{"compound": "bare monoclinic-phase HfO₂ (001) substrate", "system": "surface Hf atom (bonded to 4 O, and to C of the adsorbate; 0.8 Å below the adsorbate-free surface's top heavy atom) beside reacted AlEt3 (split into C4H10Al (on Hf and O) and C2H5 (on Hf)), surface coverage 0.95 nm⁻²", "method": "r2SCAN+rVV10", "remark": "the surface is metastable, as it has a lower form; other products may be lower", "shortest Hf-O bond distance [angstrom]": 1.93, "longest Hf-O bond distance [angstrom]": 2.24, "Hf–C bond length to the adsorbate [angstrom]": 2.26}